DFT results

B2H6 adsorbed on fluorinated bixbyite In2O3(111), with 3.4 bridging F per nm², coverage 0.56 per nm², intact | r2SCAN+rVV10 (remark: at best metastable, as a reacted form is lower in r2SCAN+rVV10) | shortest interfacial H-In bond, adsorbate H to substrate In: 2.37 Å | largest change in B-H bond length on adsorption: 0.015 Å